{"compound": "Al3CuMo4", "space_group": "P3m1", "method": "HSE", "electronic density of states near the Fermi level (within about 0.2 eV) [states/eV per atom]": 0.563}
{"compound": "In7As2Sb5", "space_group": "R3m", "method": "GGA-PBEsol", "average volume per atom [A^3/atom]": 33}
{"compound": "In2ScYN4", "space_group": "P4/mmm", "method": "PET-OMAD-S (machine-learned potential)", "remark": "without LO-TO splitting", "highest phonon wavenumber at q = 0 (without LO–TO splitting) [1/cm]": 491}
{"compound": "MgBeZnSe3", "space_group": "P3m1", "method": "GGA-PBEsol", "static ε_r": 9}
{"compound": "VW3GeSi7", "space_group": "P4mm", "method": "r²SCAN", "phonon-limited basal-plane resistivity at 300 K [uOhm cm]": 19.48, "ρ_ph(300 K) along c [uOhm cm]": 49.82, "electron-phonon coupling constant λ": 0.191, "electronic mean free path ℓ at 300 K [nm]": 15.93}
{"compound": "W4Nb", "space_group": "I4/mmm", "method": "GGA-PBEsol", "single-crystal elastic constant C33 [GPa]": 493.6, "single-crystal elastic constant C44 [GPa]": 124.9, "direction-averaged ω_p [eV]": 6.224, "free-carrier plasma energy in the ab plane [eV]": 6.393, "ħω_p,c [eV]": 5.872, "direction-averaged ρλ [10⁻¹⁶ Ω m²]": 11.61}
{"compound": "NiZrO3", "space_group": "R-3", "system": "+1.5% biaxial strain in the (10-10) plane, other dimensions held", "method": "HSE", "remark": "without LO-TO splitting", "highest phonon wavenumber at q = 0 (without LO–TO splitting) [1/cm]": 653}
{"compound": "wurtzite CdSe", "space_group": "P6_3mc", "method": "PET-OMat-S+D3(BJ) (machine-learned potential)", "direction-averaged lattice contribution to the thermal conductivity at 300 K [W m⁻¹ K⁻¹]": 7.392, "κ_ph(300 K) perpendicular to the c axis [W m⁻¹ K⁻¹]": 6.984, "lattice thermal conductivity in the c direction at 300 K [W m⁻¹ K⁻¹]": 8.209, "orientation-averaged phonon thermal conductivity at 300 K for isotopically pure material [W m⁻¹ K⁻¹]": 7.607, "measured": "thermal conductivity 0.063 W/(cm K) (300 K), thermal conductivity 6.2 W/(m K) (hexagonal, point group 6mm, single crystal, in the basal plane, 293 K), thermal conductivity 6.9 W/(m K) (hexagonal, single crystal, along c, undoped)"}